In2AlP2As (No. 156)
functional: HSEsol
calculated smallest direct gap: 1.285 eV
median energy of the optical transitions: 4.771 eV

C9H8BrNS (No. 2)
functional: HSE06+D3(BJ)
calculated smallest direct gap: 3.020 eV
hole mass (harmonic mean over directions): 2.630 m_e